DFT results

Calculations on a free-standing (001) film of 6 cation layers cut from polar orthorhombic (Pca21) ZrO2 (polar axis c, with 1 × (O added as a peroxide) on each face per 27 Å² cell, faces named by its polarization as cut) with PBEsol on r²SCAN+rVV10 geometries (remark: not checked against measurements; the film left that phase as it relaxed, and what it became depends on the search) yield a surface excess energy per unit area relative to the parent crystal and gaseous O2 at 0 K, averaged over both sides of 1.406 J/m², an energy measured from the monoclinic (P21/c) bulk and a reservoir of free O2 at 0 K of 442.6 meV per cation and a vacuum-level shift on going from the negatively to the positively polarised face of -0.11 eV.
With LDA on r²SCAN+rVV10 geometries, we obtain for a t-HfO2 (100) slab in vacuum (P42/nmc, 8 cation layers) (reference cell for hkl: 3.6 × 3.6 × 5.2 Å, O → NH substitutions per face: 1 per 37 Å²) (remark: not checked against measurements; the film left that phase as it relaxed, and what it became depends on the search) an area-normalized excess energy ΔE/2A (average of both faces, relative to the crystal and free NH3 and H2O at 0 K) of 1.968 J/m² and an energy above the monoclinic bulk (space group P21/c), with NH3 and H2O referenced to the free molecules at 0 K of 679.3 meV per cation.
With HSE06 on r²SCAN+rVV10 geometries, we obtain for a polar o-phase (Pca21) Hf0.5Zr0.5O2 (001) film with 6 layers of metal ions and vacuum on both sides (polar axis c, Hf and Zr in alternate planes, at +1.5% biaxial strain, bare, faces named by its polarization as cut) (remark: not checked against measurements; the film left that phase as it relaxed, and what it became depends on the search) a (E_slab − N·E_bulk)/(2A), with E_bulk at the same strain as the slab of 1.418 J/m², a ΔE vs. unstrained bulk m-phase (P21/c) of 490.9 meV per cation and a vacuum-level shift on going from the negatively to the positively polarised face of 0.00 eV.